NiAs-type PtSn, arsenic at the tin position, sublattice concentration 1/24
functional: vdW-DF2
N(E) within ~0.4 eV of EF: 0.469 states/eV per atom

triclinic Al3PAsSb in P1, neutral phosphorus vacancy (site 1 of 2), 48-atom supercell, referenced to the pure elements
functional: DFT-r2SCAN
ΔEf: 4.4 eV

tetragonal Ti4CrPd3 in P4/mmm, neutral chromium vacancy, 32-atom supercell
functional: DFT-PBEsol
N(E) within ~0.4 eV of EF: 1.169 states/eV per atom

orthorhombic Ti5Ru6Al in Immm, (001) surface plane, 6.4 Å thick film
functional: DFT-HSE06
remark: doubtful: it includes the strain energy of another functional's geometry
surface energy γ: 3.2 J m-2

tetragonal CuSO4 in P-42c, chlorine at the oxygen position, sublattice concentration 1/16
functional: DFT-PBEsol
N(E) within ~0.4 eV of EF: 0.376 states/eV per atom
DOS spin polarization near EF: -30.03 %
total magnetic moment per cell: 0.998 μ_B
largest local spin magnetic moment μ_spin: 0.471 μ_B

trigonal YAgS2 in P3m1, (11-20) surface plane, 6.0 Å thick film
functional: DFT-PBEsol
electron affinity χ: 3.4 eV

YInO3 in P63cm, Ba substituting for Y (site 2 of 2), 1 in 6
functional: DFT-PBEsol
total magnetic moment per cell: 1 μ_B
largest local spin magnetic moment μ_spin: 0.084 μ_B

tetragonal Sc3PdO in I4/mcm, (100) surface plane, 6.0 Å thick film
functional: SevenNet-l3i5 (machine-learned potential)
surface energy γ: 0.9 J m-2

tetragonal MgHgTe2 in I-42d, (110) surface plane, 6.8 Å thick film
functional: DFT-HSE06
average nearest-neighbor distance ⟨dNN⟩: 2.757 angstrom
film thickness (nucleus to nucleus): 5.017 angstrom
minimum nearest-neighbour distance: 2.737 angstrom

tetragonal Y2GaSi2 in P4/mbm, neutral gallium vacancy, 30-atom supercell
functional: mBEEF
N(E) within ~0.4 eV of EF: 0.344 states/eV per atom

tetragonal HfTaMn2 in P4/mmm, (110) surface plane, 8.7 Å thick film
functional: DFT-HSE06
N(E) within ~0.2 eV of EF: 0.367 states/eV per atom
DOS spin polarization near EF: -52.86 %
largest local spin magnetic moment μ_spin: 3.548 μ_B

tetragonal Ni3In in I4/mmm
functional: vdW-DF-C09
average Fermi velocity: 1.845 10⁵ m/s

tetragonal MoRu3Al2 in P4/mmm, nickel at the aluminum position, sublattice concentration 1/8
functional: r2SCAN+rVV10
remark: doubtful
substitution energy: 2.4 eV

monoclinic Cu2CdGeSTe3 in Cm
functional: r2SCAN+D3(BJ)
remark: doubtful: the gap is so narrow that the bands may be inverted
hole eff. mass (directional harmonic avg.): 0.171 m0

monoclinic Ti3CuAl2 in P2/m
functional: rev-vdW-DF2
N(E) within ~0.4 eV of EF: 0.967 states/eV per atom

hexagonal Sc2N in P63mc, (11-20) surface plane, 8.0 Å thick film
functional: DFT-PBEsol
remark: doubtful: the cells may differ in a second way, such as a distortion that only some of them made, so their differences needn't come from the stated change
surface energy γ: 1.8 J m-2

Zr2WSi2 in P4/mbm
functional: HSE03
bulk modulus B0: 185 GPa

rhombohedral Ti3Si5C8 in R3m
functional: PET-MAD-S 1.6 (machine-learned potential)
remark: doubtful: the cell is unstable against strain in DFT
elastic modulus C44: 77.96 GPa
polycrystalline Poisson's ratio ν (Hill average): 0.246

orthorhombic SnClBr in Pnma
functional: DFT (LDA)
theoretical largest gap near EF: 2.381 eV
theoretical highest occupied to lowest unoccupied eigenvalue gap: 2.381 eV

bct Sn in I4/mmm, (101) surface plane, 15.4 Å thick film
functional: r2SCAN+SOC
surface energy γ: 0.3 J m-2
observed: Sn (I41/amd): mean surface energy = 0.69 J/m²

purple plague (AuAl2)
functional: DFT-r2SCAN
length of lattice vector a: 6.010 angstrom
theoretical density: 7.676 g/cm³
average nearest-neighbor distance ⟨dNN⟩: 2.603 angstrom
minimum nearest-neighbour distance: 2.603 angstrom
observed: a = 6 Å (face-centred cubic), density = 7.5 g/cm³ (C1)

trigonal MgAgCl3 in P-31m, aluminum at the magnesium position, sublattice concentration 1/6
functional: DFT (LDA)
theoretical largest gap near EF: 2.725 eV
theoretical highest occupied to lowest unoccupied eigenvalue gap: 0.000 eV

tetragonal SrCo2Ga2 in P4/nmm
functional: DFT-PBEsol
elastic modulus C33: 123.0 GPa
elastic modulus C44: 40.40 GPa
polycrystalline Poisson's ratio ν (Hill average): 0.337
longitudinal wave speed cL in a polycrystal: 4.565 km s⁻¹
polycrystalline shear wave velocity: 2.263 km s⁻¹
elastic-constant Debye temperature TD: 294.9 K

SrMg2I6 in C2/m, sheet, 2 layers
functional: DFT (LDA)
electron affinity χ: 3.0 eV